{"compound": "CuAl₇", "space_group": "#12", "method": "PBEsol", "DOS within ~0.4 eV of EF [states/eV per atom]": 0.373}